A Li–H defect pair (Li_Ga–H_i) in monoclinic gallium(III) oxide (on the Ga site with 4 O neighbours at a mean 1.84 Å, net spin 1 μB at charge 0 and 0 μB at charge -1) was studied in HISS (remark: the host also self-traps holes; such values missed their lab check), where its vertical emission energy for radiative capture of a hole by the defect in charge state -1 equals 0.58 eV and its vertical absorption energy for exciting a valence band electron to the defect at charge 0 equals 3.46 eV.
Within ωB97X-D3(BJ), the protonolysis reaction NbI5 + HN(CH3)2 → Nb(N(CH3)2)I4 + HI in the gas phase is found to have a length of the first reactant's niobium–iodine bond undergoing reaction of 2.60 Å, a Nb–I Mayer bond order in the first reactant (reacting bond) of 1.27, a Hirshfeld charge of Nb in the first reactant of 0.46 e, a separation between the H and N atoms of the second reactant's reacting bond of 1.01 Å and a Mayer bond order of the reacting H-N bond in the second reactant of 0.98.